Computed values

Within HSE06 (partly with r2SCAN force constants) + T-matrix and Boltzmann transport, an interstitial phosphorus atom in 4H-SiC (4H host, 1×10²⁰ defects per cm³ in charge state +3, scattering by free electrons and holes omitted) (remark: the same calculation in r2SCAN missed its lab check on dopants that give free carriers; the defect's scattering is probably a little low; from a small supercell, whose images affect the defect strongly) is found to have a lattice thermal conductivity perpendicular to the c axis at 300 K of 280 W/(m·K) and a κph(300 K) along c of 238 W/(m·K).